{"compound": "rhombohedral Mg1 Pb2 S5 Sn2", "space_group": "R3m", "system": "(11-20) face, slab thickness = 4.0 Å", "method": "MACE-MPA-0 (machine-learned potential)", "γ_surf [J/m2]": 0.1}
{"compound": "tetragonal Br2 Cl4 Cs2 Te1", "space_group": "I4/mmm", "system": "(100) face, slab thickness = 3.8 Å", "method": "PET-OMat-S (machine-learned potential)", "γ_surf [J/m2]": 0.1}
{"compound": "rhombohedral Cs1 La1 Te2", "space_group": "R-3m", "system": "(11-20) face, slab thickness = 9.4 Å", "method": "PET-OMat-S+D3(BJ) (machine-learned potential)", "γ_surf [J/m2]": 0.5}
{"compound": "tetragonal Ga1 Pt1 V1", "space_group": "I4mm", "system": "(110) face, slab thickness = 7.8 Å", "method": "MACE-MPA-0 (machine-learned potential)", "γ_surf [J/m2]": 1.5}
{"compound": "Sc5Pd4Zn", "space_group": "P4/mmm", "system": "(110) surface, 9.2 Å film", "method": "PET-MAD-S 1.6 (machine-learned potential)", "γ_surf [J/m2]": 1.3}
{"compound": "tetragonal Ba2 Cu1 Ge2 O7", "space_group": "P-42_1m", "system": "(100) face, slab thickness = 12.7 Å", "method": "r2SCAN+rVV10", "γ_surf [J/m2]": 1.7}
{"compound": "cubic As1 Cr1 Mn1 Ru1", "space_group": "F-43m", "system": "(110) face, slab thickness = 8.3 Å", "method": "PET-OMat-S (machine-learned potential)", "γ_surf [J/m2]": 1.3}
{"compound": "rhombohedral Ba1 P2 Zr1", "space_group": "R-3m", "system": "(11-20) face, slab thickness = 5.9 Å", "method": "PBEsol", "γ_surf [J/m2]": 1.1}
{"compound": "trigonal Ag2 Pd1 Y3", "space_group": "P-3m1", "system": "(11-20) face, slab thickness = 10.0 Å", "method": "MACE-MPA-0 (machine-learned potential)", "γ_surf [J/m2]": 0.9}
{"compound": "MnCuGa", "space_group": "P-6m2", "system": "(11-20) surface, 10.2 Å film", "method": "AM05", "remark": "doubtful: it includes the strain energy of another functional's geometry", "γ_surf [J/m2]": 1.9}
{"compound": "tetragonal Au4 Hf1 Pd4", "space_group": "I4/mmm", "system": "(001) face, slab thickness = 5.8 Å", "method": "PBEsol", "γ_surf [J/m2]": 1.8}
{"compound": "monoclinic Rb2 Te5", "space_group": "C2/m", "system": "(110) face, slab thickness = 20.2 Å", "method": "optB88-vdW", "remark": "doubtful: it includes the strain energy of another functional's geometry", "γ_surf [J/m2]": 0.2}
{"compound": "Fe3Co2", "space_group": "I4/mmm", "system": "(001) surface, 7.0 Å film", "method": "r2SCAN+SOC", "remark": "doubtful: it includes the strain energy of another functional's geometry", "γ_surf [J/m2]": 2.8}
{"compound": "rhombohedral C1 N3 Ti3 V1", "space_group": "R3m", "system": "(11-20) face, slab thickness = 4.4 Å", "method": "PBEsol", "γ_surf [J/m2]": 3.2}
{"compound": "tetragonal Cu1 In1 Mg1 Ti1", "space_group": "P4mm", "system": "(110) face, slab thickness = 8.5 Å", "method": "r2SCAN+rVV10", "γ_surf [J/m2]": 1.4}
{"compound": "trigonal Mg2 Pb1 S3", "space_group": "P-3m1", "system": "(11-20) face, slab thickness = 9.5 Å", "method": "r2SCAN+D3(BJ)", "remark": "doubtful: it includes the strain energy of another functional's geometry", "γ_surf [J/m2]": 0.9}
{"compound": "NiAg2Al5", "space_group": "R3m", "system": "(11-20) surface, 7.1 Å film", "method": "PBEsol", "remark": "doubtful: the cells may differ in a second way, such as a distortion that only some of them made, so their differences needn't come from the stated change", "γ_surf [J/m2]": 1.2}
{"compound": "NiCu", "space_group": "Pnma", "system": "(100) surface, 10.5 Å film", "method": "vdW-DF2", "remark": "doubtful: it includes the strain energy of another functional's geometry", "γ_surf [J/m2]": 1.3}
{"compound": "monoclinic Ag1 Cd1 In1 Se3", "space_group": "Cm", "system": "(010) face, slab thickness = 6.4 Å", "method": "r2SCAN", "γ_surf [J/m2]": 0.4}
{"compound": "tetragonal Al1 Fe1 Ge1", "space_group": "P4/nmm", "system": "(001) face, slab thickness = 16.4 Å", "method": "PET-OMat-S (machine-learned potential)", "γ_surf [J/m2]": 1.2}
{"compound": "rhombohedral Ga1 In1 O4 Zn1", "space_group": "R3m", "system": "(11-20) face, slab thickness = 5.0 Å", "method": "PBEsol", "remark": "doubtful: the cells may differ in a second way, such as a distortion that only some of them made, so their differences needn't come from the stated change", "γ_surf [J/m2]": 1.2}
{"compound": "monoclinic Ag7 Au4 Sb1", "space_group": "C2/m", "system": "(110) face, slab thickness = 11.2 Å", "method": "MS1", "remark": "doubtful: it includes the strain energy of another functional's geometry", "γ_surf [J/m2]": 0.9}
{"compound": "orthorhombic Ca1 Ir1 Sr2", "space_group": "Pnma", "system": "(010) face, slab thickness = 4.8 Å", "method": "optB88-vdW", "remark": "doubtful: it includes the strain energy of another functional's geometry", "γ_surf [J/m2]": 0.5}
{"compound": "CaAg2Ga", "space_group": "R-3m", "system": "(11-20) surface, 11.3 Å film", "method": "HSE06", "remark": "doubtful: it includes the strain energy of another functional's geometry", "γ_surf [J/m2]": 0.9}